At the DFT (PBEsol) level, Tl3AsS3 (No. 160) (-1.6% (0001) biaxial strain) shows a strain energy per atom of 1.580 meV/atom and an average of the two in-plane principal stresses (tension taken as positive) of -0.608 GPa.

At the AM05 level, BiVF6 (No. 148) (remark: doubtful: it includes the strain energy of another functional's geometry) shows an E_form of -2.5 eV atom⁻¹.

At the DFT (PBEsol) level, MnNi2Li (No. 225) shows a density ρ of 6.791 g/cm3, an average nearest-neighbour interatomic distance of 2.424 Å, a lattice parameter along the a axis of 5.597 Å and an average of the 8 shortest interatomic distances from the Ni site of 2.424 Å.

At the HSE06 hybrid DFT level, NbGe7C8 (P3m1) (remark: doubtful: it includes the strain energy of another functional's geometry) shows an E_form of 0.4 eV atom⁻¹.

At the HSE06 hybrid DFT level, Ba3NiO4 (No. 167) (ε_[0001] = -1%, uniaxial) shows a highest spin magnetic moment among all atomic sites of 1.484 μB.

At the MACE-MPA-0 (machine-learned potential) level, Zr3VTa6Si8 (No. 1) shows a G_H of 99.27 GPa, a Young's modulus (Voigt–Reuss–Hill average) of 252.0 GPa, a VRH Poisson's ratio of 0.269, a longitudinal sound speed in the polycrystalline material of 5.861 km s⁻¹, a polycrystalline transverse sound velocity of 3.293 km s⁻¹ and an elastic Debye temperature θ_D of 428.7 K.

At the r2SCAN+D3(BJ) level, As3SbSTe5 (No. 160) shows a density ρ of 6.174 g/cm3, an average nearest-neighbour interatomic distance of 2.837 Å, a lattice parameter along the a axis of 4.045 Å and a cell parameter along the c axis of 57.89 Å.

At the r2SCAN+D3(BJ) level, C4H7N3Te2 (P21/c) (remark: doubtful: the cells may differ in a second way, such as a distortion that only some of them made, so their differences needn't come from the stated change) shows a volume of 13 Å³/atom.

According to SevenNet-0 (machine-learned potential), Zn3HgS2Se2 (No. 160) has a volume of 24 Å³/atom.

At the r2SCAN meta-GGA level, Hg3Sn2Se5 (No. 139) shows a density ρ of 8.229 g/cm3, an average nearest-neighbour interatomic distance of 2.898 Å, a lattice parameter along the a axis of 4.130 Å, a cell parameter along the c axis of 29.20 Å and an average of the 6 shortest interatomic distances from the Hg site of 2.921 Å.

According to AM05, RbTl3I4 (No. 65) has a bulk modulus B of 14 GPa.

According to r2SCAN meta-GGA, BaCuGe2 (No. 166) has a density of states within about 0.2 eV of the Fermi energy of 0.321 states/eV per atom and a Fermi velocity averaged over the Fermi surface of 6.582 10⁵ m/s.